Computed values

[r²SCAN+U] KCr3(SO4)2(OH)6 (R-3m): net magnetization = 0.13 T
[r2SCAN] Pu3AgLi4S8 (R-3m): net magnetization = 0.46 T, spin polarization at EF = 99 %
[r2SCAN] VPuO5 (C2/c): net magnetization = 0.31 T
[r2SCAN] AlVZr (Imma): net magnetization = 0.075 T, spin polarization at EF = 22 %